Ag3CuY4Te8 (P-4), on the lattice of Ag3CuIn4Te8 | HSE06 | calculated energy band gap 2.11 eV
GeN₈Si₅ (I4̄, no. 82) | GFN1-xTB (tight binding) | calculated energy band gap 3.73 eV
Ba2SrPbTe4 (P2/m) | TPSSh | calculated energy band gap 2.50 eV
As₂Cu₂PbSr (P3̄m1, no. 164), on the lattice of SrCaCu2As2 | r2SCAN | calculated energy band gap 0.00 eV
CoNb₃Ni₂Si₃ (P3m1, no. 156) | LDA | calculated energy band gap 0.00 eV
Sc2VNiO6 (P21/c) | HSE06 | calculated energy band gap 2.24 eV
O₄₉W₁₈ (P2/m, no. 10) | BLYP | calculated energy band gap 0.00 eV
ScIn2Al2N5 (R3m) | HSE06 | calculated energy band gap 1.43 eV
BGaIn₂P₄ (I4̄2m, no. 121), on the lattice of In2GaBAs4 | AM05 | calculated energy band gap 0.26 eV
CaPb₂SrTe₄ (Imma, no. 74) | r²SCAN0 | calculated energy band gap 3.31 eV
In₂O₃ (Pbcn, no. 60), +3.6% shear strain between [001] and [010] | WC | calculated energy band gap 0.86 eV; vs measured: unstrained In2O3 (Ia-3): band gap 2.8 eV (indirect)
Be₂Hg₂MgSe₅ (I4̄m2, no. 119) | HSE06 | calculated energy band gap 1.70 eV
Li3Y3Pd2PtSi3 (Cc) | r2SCAN | calculated energy band gap 0.79 eV
IrSn₂ (Fm3̄m, no. 225), +1.5% biaxial strain in the (110) plane, other dimensions held | PBEsol | calculated energy band gap 0.00 eV; vs measured: unstrained IrSn2 (Fm-3m): band gap 0 eV (a metal, no gap)
C₁₀H₁₀Cl₄N₂Pt (C2/m, no. 12), at 1.5 GPa | rVV10 | calculated energy band gap 0.82 eV
La₄PSe₃ (I4/mmm, no. 139) | r²SCAN+D3(BJ)-ATM | calculated energy band gap 0.00 eV
GeNbTa (P4/nmm, no. 129) | HSE06 | calculated energy band gap 0.00 eV
NbNi₅RuW (Pmm2, no. 25) | PBEsol | calculated energy band gap 0.00 eV
hexagonal Bi₂Ge₂Te₅, -0.8% biaxial strain in the (0001) plane | PBE0@PBE | calculated energy band gap 1.59 eV
MoSe₂ (R3̄m, no. 166) | HSE06 | calculated energy band gap 0.00 eV; vs measured: MoSe2 (P63/mmc): band gap 1.1 eV (indirect)
Y2Cu4As5 (I4/mmm), +1.6% uniaxial strain along [110], other dimensions held | HISS | calculated energy band gap 0.00 eV
InGaAl8As4P6 (Pm), -0.75% biaxial strain in the (001) plane | GW (G0W0@PBEsol) | calculated energy band gap 1.82 eV
Ag₃Co₂Ru (P3m1, no. 156) | mTASK | calculated energy band gap 0.00 eV
C₃H₉ClPb (P2₁/m, no. 11), at 4 GPa | optB88-vdW | calculated energy band gap 4.03 eV
PtS₃SeW (P3m1, no. 156) | r2SCAN | calculated energy band gap 0.00 eV
chalcopyrite AgInS₂ (I4̄2d, no. 122), -1.5% uniaxial strain along [110] | HSE06 | calculated energy band gap 1.56 eV; vs measured: unstrained AgInS2 (chalcopyrite, I-42d): band gap 1.9 eV (direct, at unspecified low temperature, electroreflectance)
VTaSiC3 (P3m1) | HSE06 | calculated energy band gap 0.00 eV
Br₈C₁₀N₂ (P2₁/c, no. 14) | HSE06+D3(BJ) | calculated energy band gap 3.39 eV
AgBPt (P3̄m1, no. 164), -1% uniaxial strain along [11-20] | LDA | calculated energy band gap 0.00 eV
C₈H₂₀Cu₂I₂N₄S₄ (P1̄, no. 2) | LDA | calculated energy band gap 2.06 eV
VW₈ (I4/mmm, no. 139) | PBEsol+DMFT | calculated energy band gap 0.00 eV
Al₆BP₈Sc (P3m1, no. 156) | MGGAC | calculated energy band gap 1.47 eV